Calculated properties

With LAK ΔSCF on r2SCAN geometries, we obtain for a Hf atom (bonded to 6 O at 2.04 to 2.31 Å; 2.7 Å into the monoclinic HfO2(010) from the electrode's outer plane) in a stack of monoclinic HfO2(010) between Mo(110) electrodes with 5.6 more O per nm² (remark: atoms' shifts narrowly missed their lab check; one small model of the interface; a final state screened by an electron from the metal, up to 1 eV under the poorly screened one; the oxide's binding energies are probably too high) a ΔEB(Hf 4f) relative to HfF4 vapor (solid referred to the Fermi level, vapor to the vacuum level) of -8.96 eV.
Calculations on a Hf atom (bonded to 8 O at 2.09 to 2.38 Å; 3.0 Å into the amorphous HfO2 from the electrode's outer plane) in a stack of W(110)/amorphous HfO2/W(110) with an excess of 6.2 O atoms nm⁻² with LAK ΔSCF on r2SCAN geometries (remark: atoms' shifts narrowly missed their lab check; one small model of the interface; the stack has a lower, rebuilt form; a final state screened by an electron from the metal, up to 1 eV under the poorly screened one; the oxide's binding energies are probably too high) yield a ΔEB(Hf 4f) relative to HfF4 vapor (solid referred to the Fermi level, vapor to the vacuum level) of -8.00 eV.
With PBEsol ΔSCF on r2SCAN geometries, we obtain for a Hf atom (bonded to 5 O at 2.09 to 2.20 Å and 1 B at 2.36 Å; bonded to the added B; 2.7 Å into the orthorhombic Hf0.5Zr0.5O2 from the electrode's outer plane that the polarization points towards) at interstitial B (1.6 Å into the orthorhombic Hf0.5Zr0.5O2 from the electrode's outer plane that the polarization points towards) in a stack of TiN(111)/Hf0.5Zr0.5O2 (orthorhombic)/TiN(111) + 5.6 O/nm² (remark: atoms' shifts narrowly missed their lab check; one small model of the interface; the oxide has a head-to-head domain wall; includes a wider rearrangement of the stack; atoms move off their sites; a final state screened by an electron from the metal, up to 1 eV under the poorly screened one; the oxide's binding energies are probably too high) a ΔEB(Hf 4f) relative to HfF4 vapor (solid referred to the Fermi level, vapor to the vacuum level) of -9.10 eV.
Calculations on a Hf atom (bonded to 8 O at 2.14 to 2.28 Å; 3.1 Å into the monoclinic HfO2(010) from the electrode's outer plane) in a stack of TiN(001)/m-HfO2(010)/TiN(001) (+3.7 O/nm²) with PBEsol ΔSCF on r2SCAN geometries (remark: atoms' shifts narrowly missed their lab check; one small model of the interface; the oxide's binding energies are probably too high) yield a ΔEB(Hf 4f) relative to HfF4 vapor (solid referred to the Fermi level, vapor to the vacuum level) of -8.18 eV.